Calculated properties

the Sr2CuSi (11-20) surface (space group R3m) (slab thickness = 10.4 Å) was studied in MS-B86bl, where its theoretical band gap equals 0.00 eV.
Within PBEsol+DMFT, the NiBi2O6 (001) surface (space group P4_2/mnm) (slab thickness = 14.7 Å) is found to have a theoretical band gap of 0.00 eV.